At the r2SCAN ΔSCF on r2SCAN+rVV10 geometries level, a surface O atom (bonded to H and Si, and to Al of the adsorbate; donating an H bond to O; 0.1 Å below the adsorbate-free surface's top heavy atom) beside the adsorbed product of the step O-AlMe2* + H → O-AlMe* + CH4 (earlier: AlMe3 monomer binds at O-H and loses Me as CH4) on α-cristobalite SiO2(101) with 4.9 single silanols per nm² (coverage 0.61 per nm²) (remark: its lab check passed, but had no case like this; the product may have lower forms) shows an O 1s binding energy (referenced to the vacuum level of the adsorbate-free surface, calibrated to one measured line) of 539.58 eV, an EB(O 1s) − EB(substrate O 1s) of 1.61 eV, an initial-state part of BE(O 1s) − BE(substrate O 1s) of 1.51 eV and a relaxation contribution to the O 1s chemical shift with respect to the substrate peak of 0.10 eV. According to r2SCAN ΔSCF on r2SCAN+rVV10 geometries, a surface O atom (bonded to H and 2 Hf, and to Hf of the adsorbate; donating an H bond to O; 2.5 Å below the adsorbate-free surface's top heavy atom) beside intact adsorbed HfF4 on amorphous HfO2 with 6.7 OH per nm² (coverage 0.84 per nm²) (remark: its lab check passed, but had no case like this; one small patch, and a learned potential made the glass) has an O 1s binding energy (referenced to the vacuum level of the adsorbate-free surface, calibrated to one measured line) of 535.72 eV, an EB(O 1s) − EB(substrate O 1s) of 1.37 eV, an initial-state part of BE(O 1s) − BE(substrate O 1s) of 0.75 eV and a relaxation contribution to the O 1s chemical shift with respect to the substrate peak of 0.62 eV.